Computed values

With r2SCAN molecular dynamics, we obtain for the recoil ejection of Ru from the surface of clean Ru(0001) (8.643 eV of kinetic energy imparted along the outward normal to the outermost Ru, bound to the surface by 9 Ru–Ru bonds, 0.76 nm² supercell at 0 K, one MD run) a magnetic moment within the Ru's atomic spheres (at 137.6 fs) of 3.13 μB, a magnetic moment within the Ru's atomic spheres (at 173.6 fs) of 3.22 μB and a magnetic moment within the Ru's atomic spheres (at 215.6 fs) of 3.28 μB.